Simulation summary

Q: What does GGA-PBEsol give for a (0 0 1) slab of low cristobalite (O$_{2}$Si) (8.8 Å thick film)?
A: The E$_{vac}$ − E$_{CBM}$ is 4.5 eV.
In experiments on O2Si (phase not stated), the electron affinity is 0.9 eV.

Task: estimate the HSE06@PBE result for a nanosheet of BiSSbTe$_{2}$ (remark: doubtful).
Answer: E$_{vac}$ − E$_{CBM}$ 3.7 eV

Q: What does GGA-PBEsol give for a (1 0 0) slab of MgO$_{3}$Si (space group No. 12) (20.7 Å thick film)?
A: The E$_{vac}$ − E$_{CBM}$ is 3.3 eV.

Q: What does r²SCAN give for the (100) surface of Al5P3As2 (space group Imm2) (4.0 Å film)?
A: The E$_{vac}$ − E$_{CBM}$ is 3.6 eV.

Q: What does GGA-PBEsol give for a (10$\bar{1}$0) slab of Ce$_{2}$O$_{6}$Zr (space group No. 164) (6.5 Å thick film)?
A: The E$_{vac}$ − E$_{CBM}$ is 3.7 eV.

Task: estimate the HSEsol result for a (11$\bar{2}$0) slab of AlGaNP (space group No. 160) (3.5 Å thick film).
Answer: E$_{vac}$ − E$_{CBM}$ 3.1 eV

Task: estimate the PBEsol+D3 result for a freestanding sheet of In4Te2SeS (space group No. 8) (1 monolayer) (remark: doubtful).
Answer: E$_{vac}$ − E$_{CBM}$ 4.0 eV

Task: estimate the HSE06@PBE result for a (11$\bar{2}$0) slab of Cd$_{2}$Te$_{3}$Zn (space group No. 156) (9.2 Å thick film).
Answer: E$_{vac}$ − E$_{CBM}$ 3.6 eV

Q: What does GGA-PBEsol give for a nanosheet of tetradymite-type Bi$_{2}$Se$_{2}$Te (2 monolayers)?
A: The E$_{vac}$ − E$_{CBM}$ is 4.7 eV.

Task: estimate the HSE06+D3(BJ) result for the (11-20) surface of delafossite CuInO2 (space group R-3m) (8.4 Å film).
Answer: E$_{vac}$ − E$_{CBM}$ 3.9 eV

Q: What does LDA give for a nanosheet of CO$_{2}$Ti$_{2}$ (space group No. 119) (2 monolayers)?
A: The E$_{vac}$ − E$_{CBM}$ is 6.1 eV.

Q: What does PBE+D3(BJ) give for a nanosheet of ordered In$_{0.75}$Ga$_{0.25}$Se (space group No. 8) (1L) (remark: doubtful)?
A: The E$_{vac}$ − E$_{CBM}$ is 4.4 eV.

Task: estimate the GGA-PBE result for the (010) surface of GeSi3 (space group Pmn21) (7.8 Å film, hydrogen-capped).
Answer: E$_{vac}$ − E$_{CBM}$ 3.5 eV

Q: What does GGA-PBE give for a (0 1 0) slab of AlN$_{4}$Sc$_{2}$Y (space group No. 12) (4.8 Å thick film)?
A: The E$_{vac}$ − E$_{CBM}$ is 2.9 eV.

Task: estimate the GGA-PBE result for a (11$\bar{2}$0) slab of La$_{2}$O$_{2}$Se (space group No. 164) (4.0 Å thick film).
Answer: E$_{vac}$ − E$_{CBM}$ 1.9 eV

Q: What does MS2 give for the (110) surface of PbGeSSe (space group Pmn21) (7.6 Å film)?
A: The E$_{vac}$ − E$_{CBM}$ is 3.6 eV.

Task: estimate the HSE06@PBE result for the (10-11) surface of Y2TeO6 (space group R-3) (9.8 Å film).
Answer: E$_{vac}$ − E$_{CBM}$ 2.6 eV

Task: estimate the GGA-PBEsol result for a (11$\bar{2}$0) slab of ordered Cd$_{0.5}$Zn$_{0.5}$S (space group No. 156) (3.9 Å thick film).
Answer: E$_{vac}$ − E$_{CBM}$ 3.6 eV

Q: What does LAK give for a (11$\bar{2}$0) slab of ClCsIRb (space group No. 160) (7.7 Å thick film)?
A: The E$_{vac}$ − E$_{CBM}$ is 1.5 eV.

Q: What does GGA-PBE give for a (100) film of NaZnSb (about 9 Å thick, with Sn for the outermost Zn)?
A: The E$_{vac}$ − E$_{CBM}$ is 3.4 eV.

Task: estimate the LDA result for the (11-20) surface of GaAlNAs (space group R3m) (3.5 Å film).
Answer: E$_{vac}$ − E$_{CBM}$ 3.5 eV

Task: estimate the r2SCAN+D3(BJ) result for a nanosheet of CdPbTe$_{2}$ (space group No. 160) (1L) (remark: doubtful).
Answer: E$_{vac}$ − E$_{CBM}$ 4.4 eV

Task: estimate the HSE06@PBE result for a nanosheet of claudetite (As$_{2}$O$_{3}$) (1L).
Answer: E$_{vac}$ − E$_{CBM}$ 1.4 eV

Task: estimate the LDA result for a nanosheet of SSb$_{2}$Te$_{2}$ (space group No. 160) (1L) (remark: doubtful).
Answer: E$_{vac}$ − E$_{CBM}$ 4.2 eV

Q: What does GGA-PBEsol give for a (0 1 0) slab of LiSbSe$_{2}$ (space group No. 8) (11.4 Å thick film)?
A: The E$_{vac}$ − E$_{CBM}$ is 4.4 eV.

Q: What does r2SCAN+D4 give for a (1 0 0) slab of Al$_{2}$InSb$_{3}$ (space group No. 119) (6.7 Å thick film)?
A: The E$_{vac}$ − E$_{CBM}$ is 4.7 eV.

Task: estimate the r²SCAN result for the (11-20) surface of HgZnSe2 (space group P3m1) (6.2 Å film).
Answer: E$_{vac}$ − E$_{CBM}$ 4.1 eV

Task: estimate the LDA result for the (010) surface of In2BrI (space group Amm2) (7.0 Å film).
Answer: E$_{vac}$ − E$_{CBM}$ 4.0 eV

Task: estimate the GGA-PBE result for a (0 1 0) slab of ordered GeS$_{0.5}$Te$_{0.5}$ (space group No. 8) (6.1 Å thick film).
Answer: E$_{vac}$ − E$_{CBM}$ 4.2 eV

Task: estimate the LDA result for a nanosheet of BN (space group No. 187) (2 monolayers) (remark: doubtful).
Answer: E$_{vac}$ − E$_{CBM}$ 1.8 eV
Measurements on BN (cubic, F-43m) find an electron affinity of -0.3 eV.

Task: estimate the PBE0@PBE result for a (1 0 0) slab of As$_{2}$Ga$_{3}$P (space group No. 119) (6.0 Å thick film).
Answer: E$_{vac}$ − E$_{CBM}$ 4.2 eV

Task: estimate the GGA-PBEsol result for the (001) surface of HfTiO4 (space group P21) (15.1 Å film).
Answer: E$_{vac}$ − E$_{CBM}$ 1.9 eV